DFT results

Crystal & Theory & Remark & Result \\
\hline
glassy Bi–Zr–Ti–O (25.1 at.% Bi, 10.5 at.% Zr, 1.9 at.% Ti and 62.5 at.% O) & r2SCAN+rVV10 & a learned potential made the glass & density 7.210 g/cm³; Young's modulus 54.0 GPa; mean coordination of the cations 5.39; mean bond length 2.216 Å; formation energy -2.13 eV/atom \\
glassy Zr–Si–Al–O (29.3 at.% Zr, 2.4 at.% Si, 2 at.% Al and 66.3 at.% O) & r2SCAN+rVV10 & a learned potential made the glass & density 5.316 g/cm³; Young's modulus 144 GPa; mean coordination of the cations 6.46; mean bond length 2.115 Å; formation energy -3.58 eV/atom \\
glassy Bi–Nb–Ga–Al–O (20.7 at.% Bi, 9.1 at.% Nb, 4.7 at.% Ga, 1.8 at.% Al and 63.6 at.% O) & r2SCAN+rVV10 & a learned potential made the glass & density 6.817 g/cm³; Young's modulus 53.5 GPa; mean coordination of the cations 5.13; mean bond length 2.133 Å; formation energy -1.98 eV/atom \\
glassy Si–Na–Zr–O (26.8 at.% Si, 7.8 at.% Na, 2.6 at.% Zr and 62.8 at.% O) & r2SCAN+rVV10 & a learned potential made the glass & density 2.579 g/cm³; Young's modulus 64.4 GPa; mean coordination of the cations 4.39; mean bond length 1.869 Å; formation energy -2.94 eV/atom \\
amorphous Ge17Sn15Te53S15 & r2SCAN+rVV10 & a learned potential made the glass & density 5.269 g/cm³; Young's modulus 22.9 GPa; mean coordination 2.75; mean bond length 2.720 Å; formation energy -0.0758 eV/atom \\
glassy Nb–Te–O (11.9 at.% Nb, 19.4 at.% Te and 68.7 at.% O) & r2SCAN+rVV10 & a learned potential made the glass & density 5.056 g/cm³; Young's modulus 53.9 GPa; mean coordination of the cations 4.62; mean bond length 1.963 Å; formation energy -1.83 eV/atom \\
amorphous Si50P26Al24 oxide & r2SCAN+rVV10 & a learned potential made the glass & density 2.339 g/cm³; Young's modulus 61.0 GPa; mean coordination of the cations 4.05; mean bond length 1.630 Å; formation energy -2.83 eV/atom \\
glassy La–Ti–Y–O (21.3 at.% La, 12.7 at.% Ti, 3.4 at.% Y and 62.5 at.% O) & r2SCAN+rVV10 & a learned potential made the glass & density 5.562 g/cm³; Young's modulus 96.0 GPa; mean coordination of the cations 6.47; mean bond length 2.319 Å; formation energy -3.66 eV/atom \\
amorphous Ga19Hf18Ti5Te58 oxide & r2SCAN+rVV10 & a learned potential made the glass & density 5.905 g/cm³; Young's modulus 61.6 GPa; mean coordination of the cations 4.54; mean bond length 1.974 Å; formation energy -1.84 eV/atom \\
amorphous Zn80Al15In5 oxide & r2SCAN+rVV10 & a learned potential made the glass & density 5.220 g/cm³; Young's modulus 96.8 GPa; mean coordination of the cations 4.17; mean bond length 1.964 Å; formation energy -1.85 eV/atom \\
glassy Ti–Al–Ge–O (22.5 at.% Ti, 10.9 at.% Al, 1.8 at.% Ge and 64.9 at.% O) & r2SCAN+rVV10 & a learned potential made the glass & density 3.815 g/cm³; Young's modulus 138 GPa; mean coordination of the cations 5.31; mean bond length 1.901 Å; formation energy -3.18 eV/atom \\
glassy GeSbTeSe (atomic ratio Ge:Sb:Te:Se = 5:17:32:46) & r2SCAN+rVV10 & a learned potential made the glass & density 5.184 g/cm³; Young's modulus 17.2 GPa; mean bond length 2.632 Å; formation energy -0.0537 eV/atom \\